Calculated properties

r²SCAN + SOC run on AuAl (P2₁/m, #11) (remark: not checked against measurements) finished: e-ph coupling constant = 0.473, a-axis (xx) transport e-ph coupling constant λtr = 0.461, yy component of the transport electron-phonon coupling constant λtr (along b) = 0.548, zz transport e-ph coupling constant λtr = 0.514, Allen-Dynes logarithmic average phonon frequency = 9.07 meV
RPBE run on full-Heusler ScNi₂In (remark: not checked against measurements) finished: e-ph coupling constant = 0.326, λtr = 0.354, Allen-Dynes logarithmic average phonon frequency = 12.4 meV
DFT (PBEsol) run on Ir2P (Fm-3m) (remark: not checked against measurements; the phonons aren't converged; the lattice has imaginary phonons at 295 K in one or more functionals) finished: e-ph coupling constant = 0.262, λtr = 0.228, Allen-Dynes logarithmic average phonon frequency = 13.5 meV
r²SCAN + SOC run on Ta₂AlC MAX phase (remark: not checked against measurements) finished: e-ph coupling constant = 0.395, transport electron-phonon coupling constant λtr along a = 0.440, transport electron-phonon coupling constant λtr along c = 0.419, Allen-Dynes logarithmic average phonon frequency = 20.8 meV
r²SCAN + SOC run on CrB-type tantalum monoboride (remark: not checked against measurements) finished: e-ph coupling constant = 0.240, transport electron-phonon coupling constant λtr along a = 0.235, b-axis transport EPC constant = 0.240, transport electron-phonon coupling constant λtr along c = 0.237, Allen-Dynes logarithmic average phonon frequency = 29.6 meV
RPBE run on LiCu₂Ge (Fm-3m, #225) (remark: not checked against measurements) finished: e-ph coupling constant = 0.399, λtr = 0.395, Allen-Dynes logarithmic average phonon frequency = 11.3 meV
r²SCAN + SOC run on L10 PtCd (remark: not checked against measurements) finished: e-ph coupling constant = 0.170, transport electron-phonon coupling constant λtr along a = 0.187, transport electron-phonon coupling constant λtr along c = 0.168, Allen-Dynes logarithmic average phonon frequency = 9.49 meV
DFT (PBEsol) run on AuCu3-type MgPd₃ (remark: not checked against measurements) finished: e-ph coupling constant = 0.286, λtr = 0.303, Allen-Dynes logarithmic average phonon frequency = 12.9 meV
r2SCAN meta-GGA run on MgAg₂In (Fm-3m, #225) (remark: not checked against measurements; the lattice has imaginary phonons at 295 K in one or more functionals) finished: e-ph coupling constant = 0.318, λtr = 0.327, Allen-Dynes logarithmic average phonon frequency = 7.79 meV
DFT (PBEsol) run on β-zirconium monosilicide (remark: not checked against measurements) finished: e-ph coupling constant = 0.153, transport electron-phonon coupling constant λtr along a = 0.146, b-axis transport EPC constant = 0.155, transport electron-phonon coupling constant λtr along c = 0.151, Allen-Dynes logarithmic average phonon frequency = 25.4 meV
r2SCAN meta-GGA run on W₂CoB₂ (Immm, #71) (remark: not checked against measurements) finished: e-ph coupling constant = 0.346, transport electron-phonon coupling constant λtr along a = 0.379, b-axis transport EPC constant = 0.403, transport electron-phonon coupling constant λtr along c = 0.394, Allen-Dynes logarithmic average phonon frequency = 29.0 meV
RPBE run on MgPd5P (P4/mmm) (remark: not checked against measurements) finished: e-ph coupling constant = 0.174, transport electron-phonon coupling constant λtr along a = 0.177, transport electron-phonon coupling constant λtr along c = 0.171, Allen-Dynes logarithmic average phonon frequency = 15.3 meV